r2SCAN meta-GGA gives a Ga atom (bonded to 5 O at 1.91 to 2.03 Å) in amorphous In-Ga oxide (In:Ga = 1:2) (defect-free, quenched sample 4) (remark: such values missed their lab check; a learned potential made the glass) a ⁷¹Ga quadrupole coupling constant (C_Q) of -13.6 MHz and an EFG asymmetry parameter η of 0.46.

HSE06 hybrid DFT predicts that a Ge vacancy near the SiO2/Ge(001) interface (0.8 Å into the Ge from interface 1, at a site bonded to 2 Ge + 2 O) (remark: one site in one model; a nearby site is lower; a lower state of another sort isn't counted; includes a wider rearrangement of the stack; the carrier is trapped on other atoms nearby; not converged with the cell's size; this method missed its lab check) has an effective correlation energy U_eff at charge state -1 of 0.29 eV.